Calculated properties

## sodium manganese fluoride (NaMn4F13) (I-4, tetragonal)
PBE+U results
unit-cell edge length a: 9.495 angstrom
lattice parameter c: 4.777 angstrom

## titanium zirconium niobium silicide (TiZr2NbSi4) (Pmmm, orthorhombic)
DFT (PBEsol) results
unit-cell edge length a: 3.719 angstrom
unit-cell parameter b: 4.569 angstrom
lattice parameter c: 7.592 angstrom
calculated density: 5.606 g cm⁻³
nearest-neighbor distance averaged over all atoms: 2.624 angstrom
distance from silicon to the closest atom in its first coordination shell: 2.575 angstrom

## Co3Ni3Sn4TeS3 (Cm, monoclinic), uniaxial [010] strain of -1.6%
DFT (PBEsol) results
unit-cell edge length a: 9.540 angstrom
unit-cell parameter b: 5.278 angstrom
lattice parameter c: 9.356 angstrom
calculated density: 7.853 g cm⁻³
nearest-neighbor distance averaged over all atoms: 2.312 angstrom
distance from tin to the closest atom in its first coordination shell: 2.631 angstrom

## barium strontium platinum oxide (BaSrPt2O6) (P-6m2, hexagonal)
DFT (r2SCAN) results
unit-cell edge length a: 5.563 angstrom
lattice parameter c: 5.513 angstrom
calculated density: 7.991 g cm⁻³
nearest-neighbor distance averaged over all atoms: 2.187 angstrom
distance from strontium to the closest atom in its first coordination shell: 2.784 angstrom
longest center-to-vertex distance in the Sr coordination polyhedron: 2.784 angstrom

## CdHg3S2Se2 (P3m1, trigonal), under 8 GPa
DFT (PBE) results
unit-cell edge length a: 4.140 angstrom
lattice parameter c: 13.54 angstrom
calculated density: 7.733 g cm⁻³
nearest-neighbor distance averaged over all atoms: 2.521 angstrom
average Hg-site bond length (4 nearest neighbors): 2.539 angstrom

## SnO, sheet, +1% uniaxial strain in its plane, at right angles to a shortest lattice vector
DFT (PBEsol) results
unit-cell edge length a: 3.343 angstrom
nearest-neighbor distance averaged over all atoms: 2.130 angstrom
thickness between the outermost atoms: 2.670 angstrom
distance from tin to the closest atom in its first coordination shell: 2.130 angstrom
longest center-to-vertex distance in the Sn coordination polyhedron: 2.162 angstrom
in-plane strain perpendicular to the loading direction: -0.148 %

## cubic PbTiO3 (Pm-3m), at 2.5 GPa
DFT (PBE) results
unit-cell edge length a: 3.950 angstrom
calculated density: 8.165 g cm⁻³
nearest-neighbor distance averaged over all atoms: 2.139 angstrom
distance from lead to the closest atom in its first coordination shell: 2.793 angstrom
longest center-to-vertex distance in the Pb coordination polyhedron: 2.793 angstrom
volume change: -1.397 %
experimental value: PbTiO3 (P4mm) at ambient pressure: density 7.9 g/cm³ (single crystal); PbTiO3 (cubic perovskite, Pm-3m) at ambient pressure: a = 3.96 Å

## LiCa3MgB3N6 (R-3m), +2.4% biaxial strain in the (0001) plane
DFT (r2SCAN) results
unit-cell edge length a: 10.26 angstrom
lattice parameter c: 5.710 angstrom
calculated density: 2.564 g cm⁻³
nearest-neighbor distance averaged over all atoms: 1.729 angstrom
distance from nitrogen to the closest atom in its first coordination shell: 1.333 angstrom
longest center-to-vertex distance in the N coordination polyhedron: 1.333 angstrom